First-principles data

1. Si2N2O (Cmc21), N on O's site next to interstitial H, in its lowest form at each charge: HSE06 (remark: the supercell may bias an open shell's anisotropy; a charge isn't stable at this strain; not checked against measurements) defect level E(+1/0) − Ev, (001) biaxial strain of +2% -0.045 eV, thermodynamic transition level ε(+1/0) relative to the valence band maximum, uniaxial stress along [100] giving +1% strain -0.034 eV